Computed values

Formula  Space group  System  Method  Remark  Result
ZnMn2TiO6  R3  +0.75% biaxial strain in the (0001) plane  r²SCAN+rVV10  -  magnetization M 0.2 μB per atom
Nb2WTa5  #44  -  r2SCAN  -  theoretical density 14.93 g/cm^3; mean nearest-neighbour (NN) spacing 2.818 Å; a 3.279 Å; b 4.628 Å; cell parameter along the c axis 18.68 Å; average nearest-neighbor distance at the 8-coordinate Ta site 2.853 Å
MgAl2O4  Cmcm  -  rMGGAC  doubtful  harmonic mean of the directional hole effective masses 1.221 m₀
C4H16Cl6N2Pt  #71  -  MACE-MPA-0+D3(BJ) (machine-learned potential)  -  volume per atom 14 A^3/atom
Ti5WCo4  P4/mmm  -  EAM (force field)  -  incompressibility 143 GPa
Hf3Ti3Ni4Zn2  #107  I4mm order with 78% unlike pairs  r2SCAN  -  calculated band gap 0.0 eV
Cd2SeTe  P-4m2  -  PBEsol+D3(BJ)  -  volume per atom 30 A^3/atom
CrTiBr5  #71  -  PBEsol  -  magnetization M 0.7 μB per atom
SnF4 (tin(IV) fluoride)  #15  at 4 GPa  r²SCAN+D3(BJ)  -  me* 0.49 m₀
antiperovskite Sr3SnO  Pm-3m  -2% biaxial strain in the (001) plane  r2SCAN  -  total energy per atom referenced to zero strain 7.929 meV/atom; average of the two in-plane principal stresses (tension taken as positive) -2.368 GPa
Mg2Hg4SSe5  P3m1  -  PET-MAD-S 1.6+D3(BJ) (machine-learned potential)  -  elastic stiffness constant C44 12.81 GPa; VRH Poisson's ratio 0.366; polycrystalline longitudinal sound velocity 3.290 km s⁻¹; vt (polycrystal) 1.510 km s⁻¹; Debye temperature from elastic constants 167.7 K
FePt4Zn  #123  -  PET-OMat-S (machine-learned potential)  -  Voigt–Reuss–Hill shear modulus 67.92 GPa; Hill Young's modulus EH 181.9 GPa; elastic stiffness constant C11 322.7 GPa; elastic stiffness constant C12 91.20 GPa; elastic stiffness constant C13 154.9 GPa; elastic stiffness constant C33 250.2 GPa